Calculated properties

r2SCAN on r2SCAN+rVV10 geometries gives intact adsorbed C2H2 on clean Ru(0001) surface (adsorbed at a surface density of 0.99 × 10¹⁴ per cm²) a post-adsorption work function φ of 4.65 eV.
r2SCAN on r2SCAN+rVV10 geometries predicts that adsorbed atomic N on clean (001) face of TiSi2 in the C54 structure (adsorbed at a surface density of 0.64 × 10¹⁴ per cm²) (remark: the thin slab distorts; the surface is metastable, as it has a lower form) has a post-adsorption work function φ of 3.84 eV.
r2SCAN on r2SCAN+rVV10 geometries gives reacted SiBr4 (split into Br3Si (on Al and Ni) and Br (on Al and Ni)) on clean NiAl(110) surface (adsorbed at a surface density of 1.08 × 10¹⁴ per cm²) (remark: other products may be lower) a post-adsorption work function φ of 4.89 eV.
r2SCAN on r2SCAN+rVV10 geometries predicts that intact adsorbed SiMe3(NHSiMe3) on clean RuAl(110) surface (adsorbed at a surface density of 1.00 × 10¹⁴ per cm²) (remark: at best metastable, as a reacted form is lower) has a post-adsorption work function φ of 3.89 eV.